DFT results

When trigonal Ca₂AlPCl₄ (P3̄m1, #164) (site: Ca1) is calculated with r²SCAN+U ΔSCF, scaled to measurement, the estimated energy of Ce³⁺'s lowest 4f-5d absorption is 2.05 eV. When rhombohedral ZnGa₄As₄S (R3m, #160) is calculated with derived from HSE06, and from the study of doping limits (r²SCAN, against HSE06's band edges), the span between the two doping limits is 1.35 eV. When the (0001) surface of rhombohedral Zr₂Cd₃ (R3̄m, #166) is calculated with GGA-PBEsol, the work function is 4.53 eV. When triclinic NaMnW₂O₈ (P1̄, #2) is calculated with r²SCAN, the shear modulus is 23 GPa and the Young's modulus is 58 GPa.